* Ni2Au7P (P63/mmc): DFT-r2SCAN bulk modulus B 146 GPa